Crystal & Space group & System & Theory & Result \\
\hline
NbCrSe$_{5}$ & No. 11 & - & DFT (LDA) & density of electronic states g(E) within roughly 0.4 eV on either side of the Fermi level 0.320 states/eV per atom; spin polarisation of the electronic states near the Fermi level 49.37 %; highest spin magnetic moment among all atomic sites 2.890 μB \\
Ti$_{2}$Co$_{3}$Ge & No. 194 & - & BEEF-vdW & density of electronic states g(E) within roughly 0.4 eV on either side of the Fermi level 1.150 states/eV per atom \\
TiCoRhSi & Cmmm & -1% biaxial strain in the (001) plane & WC & density of electronic states g(E) within roughly 0.4 eV on either side of the Fermi level 0.680 states/eV per atom \\
Y$_{6}$As$_{2}$Sb$_{3}$Bi & No. 12 & biaxially strained by -1% in the (001) plane & DFT-r2SCAN & density of electronic states g(E) within roughly 0.4 eV on either side of the Fermi level 0.117 states/eV per atom; elastic strain energy 2.392 meV/atom; half-trace of the in-plane stress tensor (compression negative) -1.322 GPa \\